Compound  Symmetry  Functional  Formation energy [eV per atom]
hexagonal AsF5  P63/mmc  r²SCAN+rVV10  -2.25
trigonal Ga2SbAs3  P-3m1  r²SCAN+rVV10  -0.03